Calculated properties

Co8RuSe8 (Fm-3m) was studied in r²SCAN, where its abs(C$_Q$) for Ru equals 11.7 MHz and its highest Ru NQR frequency equals 3.51 MHz.

Within r²SCAN, LaSc2ZrO (P4/mmm) is found to have an abs(C$_Q$) for Sc of 11.5 MHz, a highest Sc NQR frequency of 2.34 MHz, a V$_{zz}$ at the Zr nucleus of -16.5 ×10²¹ V/m², a zirconium electric field gradient (EFG) asymmetry parameter of 0.00, an abs(C$_Q$) for Zr of 70.2 MHz and a highest Zr NQR frequency of 21.1 MHz.

Within r²SCAN, orthorhombic CuAlTeS (I2$_1$2$_1$2$_1$, no. 24) is found to have an abs(C$_Q$) for S of 10.0 MHz and a highest S NQR frequency of 5.16 MHz.

Within r2SCAN+U+rVV10, monoclinic MnIn$_2$Br$_6$Cl$_2$ (C2/m, no. 12) is found to have an abs(C$_Q$) for In of 149 MHz, a highest In NQR frequency of 24.3 MHz, a V$_{zz}$ at the Cl nucleus of 15.9 ×10²¹ V/m², a chlorine electric field gradient (EFG) asymmetry parameter of 0.46, an abs(C$_Q$) for Cl of 31.3 MHz and a highest Cl NQR frequency of 16.2 MHz.